{"compound": "monoclinic Mg3Mn4ScTi4O16", "space_group": "P2/m", "method": "DFT (r2SCAN)", "magnetization M [μB/atom]": 0.00}